Computed values

Q: What does r2SCAN give for Zr₄Co₂Zn₅ (#10)?
A: The plasma frequency is 2.50 eV, the rms Fermi velocity is 2.55 ×10⁵ m/s, the resistivity times mean free path is 22.1 ×10⁻¹⁶ Ω m², the lowest plasma frequency is 2.18 eV, the highest plasma frequency is 2.77 eV and the resistivity times mean free path along best axis is 20.1 ×10⁻¹⁶ Ω m².

Task: estimate the r2SCAN result for AgAu7Al2 (I4/mmm).
Answer: plasma frequency 7.07 eV, rms Fermi velocity 11.2 ×10⁵ m/s, resistivity times mean free path 11.5 ×10⁻¹⁶ Ω m², lowest plasma frequency 7.03 eV, highest plasma frequency 7.14 eV and resistivity times mean free path along best axis 11.3 ×10⁻¹⁶ Ω m²